Calculated properties

formula, symmetry, case, functional, result
tetragonal NbZrN, #129, "(100) facet, 9.9 Å thick film", DFT (PBEsol), electronic DOS in a window of about ±0.2 eV centered on the Fermi energy 0.539 states/eV per atom
tetragonal Rh2IrTi3, #123, "(110) facet, 8.2 Å thick film", HISS, electronic DOS in a window of about ±0.2 eV centered on the Fermi energy 0.431 states/eV per atom
tetragonal Nb2Te, #129, "sheet, 2L", r2SCAN+D3(BJ)-ATM, electronic DOS in a window of about ±0.2 eV centered on the Fermi energy 0.667 states/eV per atom
monoclinic AlCu5Ni2Pt2, #5, "(100) facet, 4.2 Å thick film", DFT (PBEsol), electronic DOS in a window of about ±0.2 eV centered on the Fermi energy 0.623 states/eV per atom
Hg2NbF6, P-31m, "(10-10) surface, 17.3 Å film", r2SCAN meta-GGA, electronic DOS in a window of about ±0.2 eV centered on the Fermi energy 0.104 states/eV per atom
tetragonal Ni4Co, #87, "(110) facet, 11.6 Å thick film", r2SCAN+rVV10, electronic DOS in a window of about ±0.2 eV centered on the Fermi energy 1.044 states/eV per atom; DOS spin polarization near EF -70.79 %; largest local magnetic moment (spin contribution) 2.053 μB
tetragonal MnPdLaGe2, #119, "(100) facet, 6.4 Å thick film", HSE06 hybrid DFT, electronic DOS in a window of about ±0.2 eV centered on the Fermi energy 0.396 states/eV per atom; DOS spin polarization near EF 24.26 %; largest local magnetic moment (spin contribution) 4.136 μB
rhombohedral Al4PtRu, #166, -, BEEF-vdW, electronic DOS in a window of about ±0.2 eV centered on the Fermi energy 0.473 states/eV per atom
orthorhombic GaIrY, #62, "(001) facet, 15.4 Å thick film", HSE03, electronic DOS in a window of about ±0.2 eV centered on the Fermi energy 0.568 states/eV per atom
trigonal Mn6CN2, #162, "(11-20) facet, 4.7 Å thick film", DFT (PBEsol), electronic DOS in a window of about ±0.2 eV centered on the Fermi energy 0.763 states/eV per atom; DOS spin polarization near EF 1.49 %; largest local magnetic moment (spin contribution) 2.927 μB
Ru2CuAl3, -, "(010) film, about 12 Å thick ({110} on the underlying cubic axes)", HISS, electronic DOS in a window of about ±0.2 eV centered on the Fermi energy 0.264 states/eV per atom
ThSi2-type YSi2, -, "(110) facet, 11.1 Å thick film", rev-vdW-DF2, electronic DOS in a window of about ±0.2 eV centered on the Fermi energy 0.480 states/eV per atom
tetragonal RhRu4Sc5, #123, -, r2SCAN+SOC, electronic DOS in a window of about ±0.2 eV centered on the Fermi energy 0.693 states/eV per atom
tetragonal SnPd4Mg5, #123, "(110) facet, 6.6 Å thick film", r2SCAN+D3(BJ)-ATM, electronic DOS in a window of about ±0.2 eV centered on the Fermi energy 0.408 states/eV per atom
orthorhombic Mo3Nb2Ta, #65, "(010) facet, 4.6 Å thick film", r2SCAN+rVV10, electronic DOS in a window of about ±0.2 eV centered on the Fermi energy 1.239 states/eV per atom
orthorhombic PtPu, #63, "(001) facet, 8.5 Å thick film", DFT (PBEsol), electronic DOS in a window of about ±0.2 eV centered on the Fermi energy 4.285 states/eV per atom; DOS spin polarization near EF 88.51 %; largest local magnetic moment (spin contribution) 5.019 μB